Calculated properties

r²SCAN+rVV10 run on GaN (wurtzite), Ca content 8.33% and Si content 8.33% of cation sites, 0 GPa, one Ga40Ca4Si4N48 quasirandom supercell, lowest of the unconstrained ferroelectric switching paths found, 48 formula units (remark: not checked against measurements) finished: switching barrier = 96.3 meV per formula unit
GGA-PBEsol run on layer-ordered yttrium-substituted ZrO2 in the polar oIII phase (Pca2_1, 12.5 cat.% dopant filling consecutive cation planes in turn normal to a, compensated by V_O on 3.12% of the O sublattice), unclamped Zr28Y4O62 supercell, homogeneous polarization inversion that interconverts the polar and nonpolar layers (remark: not checked against measurements; the polar phase is strongly distorted) finished: switching barrier = 40.6 meV per formula unit, energy of the reversed state relative to the start, with the dopants left in place = 31.1 meV per formula unit, spontaneous polarization (half the charge switched along c) = 39.1 μC/cm²
HSE06 on r²SCAN+rVV10 geometries run on wurtzite GaN doped with 4.17% B on the cation sites, (0001) epitaxial film, +2% biaxial strain, alloy modeled by one Ga46B2N48 SQS, polarization reversal of 48 formula units along the lowest path found without constraints (remark: not checked against measurements) finished: switching barrier = 97.9 meV per formula unit
HSE06 on r²SCAN+rVV10 geometries run on polar orthorhombic (Pca21) Hf0.5Zr0.5O2 with Y on 6.25% of the cation sites, compensating vacancies on 1.56% of the O sites and uncompensated vacancies on 3.12% of the O sites, stress-free, one quasi-random Hf15Zr15Y2O61 cell, uniform polarization reversal with oxygen crossing the cation planes, through Pbcm (remark: not checked against measurements) finished: switching barrier = 179.2 meV per formula unit